Within r2SCAN+rVV10, La6SeCl8 (R-3) is found to have an absorption cross section per unit volume of a small sphere in water from 400 to 700 nm of 41 μm²/μm³ and an absorption cross section per unit volume of a small sphere in water from 700 to 1350 nm of 15 μm²/μm³.
LaZn3 (Pmmn) was studied in DFT (r2SCAN), where its absorption cross section per unit volume of a small sphere in water from 400 to 700 nm equals 19 μm²/μm³ and its absorption cross section per unit volume of a small sphere in water from 700 to 1350 nm equals 4.9 μm²/μm³.
Within DFT (r2SCAN), BaRh6Ga12 (R-3m) is found to have an absorption cross section per unit volume of a small sphere in water from 400 to 700 nm of 16 μm²/μm³ and an absorption cross section per unit volume of a small sphere in water from 700 to 1350 nm of 5.9 μm²/μm³.
Within DFT (r2SCAN), LaRuZn (P-62m) is found to have an absorption cross section per unit volume of a small sphere in water from 400 to 700 nm of 13 μm²/μm³ and an absorption cross section per unit volume of a small sphere in water from 700 to 1350 nm of 3.1 μm²/μm³.